Simulation summary

formula & symmetry & system & method & result \\
\hline
MoSe$_{4}$Ta & C2/m & - & PBE+D3(BJ) & volume per atom 20.4 Å3/atom \\
Janus PtSSe & - & Cl substituting for S (ClS), sublattice concentration 1/9 & optB88-vdW & density of states N(E) averaged over approximately E$_{F}$ ± 0.4 eV 0.247 states/eV per atom \\